Q: What does GGA-PBEsol give for TaNbInC (P-6m2) (remark: without LO-TO splitting)?
A: The top zone-centre optical mode is 667 cm^-1.

Q: What does GGA-PBEsol give for TiRhCu<sub>2</sub> (I4/mmm) (remark: without LO-TO splitting)?
A: The top zone-centre optical mode is 262 cm^-1.

Q: What does GGA-PBEsol give for Sc3Rh (Pnma) (remark: without LO-TO splitting)?
A: The top zone-centre optical mode is 271 cm^-1.

Q: What does GGA-PBEsol give for Na<sub>2</sub>Ta<sub>2</sub>SeS<sub>3</sub> (P3m1) (remark: without LO-TO splitting)?
A: The top zone-centre optical mode is 384 cm^-1.